compound; symmetry; case; method; result
LiBi₃O₈; Cmmm; neutral vacancy on the Bi sublattice (VBi), under bismuth-rich conditions; r2SCAN+rVV10; energy of formation 7.36 eV
Ac₂MgHfS₆; P2₁/c; -; HSE; calculated smallest valence-to-conduction band separation at the same k-point 3.15 eV
TiW₂N₃; P6̄2c; -; r²SCAN; B0 375 GPa
ordered Mg₁.₅Zn₇.₅GeF₂₀; P1̄; -; HSE; magnetization M 0.00 μB/atom
RhIr₂; Immm; -; r²SCAN; B0 349 GPa
Cs11La13N2Se3S20; Pm; -; r²SCAN; B0 36 GPa
Sc₂O₃ (scandium oxide); Pna2₁; (120) surface; r²SCAN; ionization potential (IP) 6.21 eV
Hf(SeO₃)₂ (hafnium selenite); Pa3̄; -; r2SCAN+rVV10; "calculated density 4.88 g/cm3; ΔE vs. competing phases 22 meV/atom; crystal binding energy relative to isolated atoms 5.06 eV/atom"